First-principles data

| crystal | symmetry | functional | remark | paramagnetic Curie temperature θ_p [K] |
|---|---|---|---|---|
| MgPt2RhO6 | Cmmm | DFT (r2SCAN) | - | 18 |
| YMgCo2Ge2 | P-3m1 | DFT (r2SCAN) | - | 129 |
| LaYCo2 | Amm2 | DFT (r2SCAN) | - | 855 |
| Zr2NiAl3 | R-3m | DFT (r2SCAN) | The state that began with all its spins parallel has moments of quite other sizes, and lies 10 meV per spin above this order in r2SCAN, which is far less than in the model. So its spins don't follow the model, and none of these values can be relied on | 97 |
| MgTi4 | Immm | DFT (r2SCAN) | - | 52 |
| YMo2Fe2 | I4/mmm | DFT (r2SCAN) | The state that began with all its spins parallel has lost its moments, and lies 16 meV per spin above this order in r2SCAN, which is far less than parallel spins do in the model. So its spins don't follow the model, and none of these values can be relied on | -300 |
| CrRh6Cu | P4/mmm | DFT (r2SCAN) | With all its spins parallel, the crystal lies 1.7 meV per spin above this order in r2SCAN, which is far more than in the model. So its spins don't follow the model, and none of these values can be relied on | 611 |
| BiMnSe2Br | Pnma | DFT (r2SCAN) | - | -103 |
| CaMn2ZrO6 | R3 | DFT (r2SCAN) | - | 168 |
| FeInIrO6 | P-31c | DFT (r2SCAN) | - | -403 |
| Mn2FeWO6 | P1 | DFT (r2SCAN) | - | -203 |
| Ca4Mn3AlO10 | Pm | DFT (r2SCAN) | - | -253 |